Calculated properties

Crystal  Symmetry  Case  Theory  Remark  Result
rhombohedral Li4SrAs2  R-3m  (11-20) face, t_film = 8.7 Å  HISS  -  calculated smallest direct gap 1.922 eV
trigonal Ir2BiO6  P-31m  -  r2SCAN meta-GGA  not the ground state  magnetic moment per atom 0.3 μB per atom
trigonal LaCu2InO4  P-3m1  -  r2SCAN meta-GGA  -  electron effective mass m* 0.48 m_e
monoclinic Zr2Ta2MoC5  C2/m  C_i×, supercell of 30 atoms  MS-B86bl  -  DOS near E_F (about ±0.4 eV) 0.315 states/eV per atom